Task: estimate the transition-state theory on rev-vdW-DF2//r²SCAN+rVV10 result for the etch step CH3F(g) → CH3 (on 1 Si) + F (on 1 Si) (CH3F breaking its C-F bond) on clean p(2×2)-reconstructed Si(100) surface with buckled dimers (surface unit cell of 1.18 nm²) (remark: not checked against measurements).
Answer: log10 of the pseudo-first-order rate constant in s⁻¹ per free site, from the gas at 1 Torr and 250 °C 4.0, log10 of the pseudo-first-order rate constant in s⁻¹ per free site, from the gas at 1 Torr and 600 °C 3.3, log10 k (k in s⁻¹) at 25 °C, starting from the adsorbed state 10.6, log10 k (k in s⁻¹) at 250 °C, starting from the adsorbed state 11.4 and log10 k (k in s⁻¹) at 600 °C, starting from the adsorbed state 11.9

Q: What does transition-state theory on rev-vdW-DF2//r²SCAN+rVV10 give for the etch step (*N)2(*NH)TiF + H2O(g) → (*N)2TiF(OH)···*NH2 (H2O adding across the Ti-N back bond (to *NH); Ti in place of the reacting Si atom) on β-Si3N4(0001) with 6.0 NH2 and 6.0 NH per nm² (1.50 nm² cell) (remark: r2SCAN+rVV10 missed its lab check on barriers)?
A: The common logarithm of the rate in s⁻¹ per empty site for crossing the barrier from the gas at 1 Torr and 25 °C is -1.6, the common logarithm of the rate in s⁻¹ per empty site for crossing the barrier from the gas at 1 Torr and 250 °C is -0.2, the common logarithm of the rate in s⁻¹ per empty site for crossing the barrier from the gas at 1 Torr and 600 °C is 0.6, the log₁₀ of the surface reaction rate constant k (s⁻¹) from the adsorbed state at 25 °C is 0.6, the log₁₀ of the surface reaction rate constant k (s⁻¹) from the adsorbed state at 250 °C is 5.2 and the log₁₀ of the surface reaction rate constant k (s⁻¹) from the adsorbed state at 600 °C is 7.6.

Q: What does transition-state theory on RPBE//r²SCAN+rVV10 give for the reaction O-ZrCl3* + H → O-ZrCl2* + HCl (ligand's removal by a hydrogen atom; following O-H* + ZrCl4 → O-ZrCl3* + HCl; the grafted Zr is bonded to one O and one OH of the surface) on α-cristobalite SiO2(101) with 4.9 single silanols per nm² (1.63 nm² cell) (remark: not checked against measurements; the products lie above the transition state)?
A: The log_10 r for barrier crossing from the gas phase (r in s⁻¹ per unoccupied site, p = 1 Torr, T = 100 °C) is 2.1, the log_10 r for barrier crossing from the gas phase (r in s⁻¹ per unoccupied site, p = 1 Torr, T = 200 °C) is 2.8, the log_10 r for barrier crossing from the gas phase (r in s⁻¹ per unoccupied site, p = 1 Torr, T = 300 °C) is 3.3 and the log_10 r for barrier crossing from the gas phase (r in s⁻¹ per unoccupied site, p = 1 Torr, T = 400 °C) is 3.7.

Task: estimate the transition-state theory on HSE06-D3(BJ)//r²SCAN+rVV10 result for the etch step (*GeF)(*Si)2SiF + HF(g) → (*GeF)(*Si)SiF2 + *SiH (HF breaking the Si-Si back bond) on (100) surface of Si₀.₅Ge₀.₅ in the 2×1 reconstruction with one F at each end of every dimer (initial coordination shell of Si: F at 1.60 Å, two Si at 2.35 and 2.36 Å, Ge at 2.47 Å, rupture of the 2.36 Å bond, supercell area 1.22 nm²) (remark: r2SCAN+rVV10 missed its lab check on barriers; one random arrangement of the alloy).
Answer: common logarithm of the rate in s⁻¹ per empty site for crossing the barrier from the gas at 1 Torr and 25 °C -17.6, common logarithm of the rate in s⁻¹ per empty site for crossing the barrier from the gas at 1 Torr and 250 °C -8.7, common logarithm of the rate in s⁻¹ per empty site for crossing the barrier from the gas at 1 Torr and 600 °C -3.9, log₁₀ of the surface reaction rate constant k (s⁻¹) from the adsorbed state at 25 °C -15.1, log₁₀ of the surface reaction rate constant k (s⁻¹) from the adsorbed state at 250 °C -3.1 and log₁₀ of the surface reaction rate constant k (s⁻¹) from the adsorbed state at 600 °C 3.3

Task: estimate the transition-state theory on r²SCAN+rVV10 result for the reaction PH3(g) → PH2* + H* (dissociative adsorption) at the two atoms of one dimer (bare Ge and bare Ge) on clean Ge(001)-2×1 at an in-plane strain of +1.5% (surface cell area 2.64 nm²) (remark: this method missed its lab check on barriers).
Answer: lg(r/s⁻¹) per free surface site, gas → TS, 1 Torr, 300 °C 3.9, lg(r/s⁻¹) per free surface site, gas → TS, 1 Torr, 400 °C 3.6, lg(r/s⁻¹) per free surface site, gas → TS, 1 Torr, 500 °C 3.5, log10 k (s⁻¹) for barrier crossing from the adsorbed state, 300 °C 5.9, log10 k (s⁻¹) for barrier crossing from the adsorbed state, 400 °C 6.8 and log10 k (s⁻¹) for barrier crossing from the adsorbed state, 500 °C 7.6

Q: What does transition-state theory on RPBE//r²SCAN+rVV10 give for the reaction O-ZnEt* + N2O → O-Zn(OEt)* + N2 (oxidant's insertion; following O-H* + ZnEt2 → O-ZnEt* + C2H6; the grafted Zn is bonded to one O and one OH of the surface) on wurtzite ZnO(0001) with a bridging hydroxyl coverage of 5.6 OH/nm² (surface cell area 1.08 nm²) (remark: not checked against measurements; a structure isn't fully relaxed; the polar slab has an unscreened field)?
A: The lg(r/s⁻¹) per free surface site, gas → TS, 1 Torr, 100 °C is -20.0, the lg(r/s⁻¹) per free surface site, gas → TS, 1 Torr, 200 °C is -15.1, the lg(r/s⁻¹) per free surface site, gas → TS, 1 Torr, 300 °C is -11.8 and the lg(r/s⁻¹) per free surface site, gas → TS, 1 Torr, 400 °C is -9.5.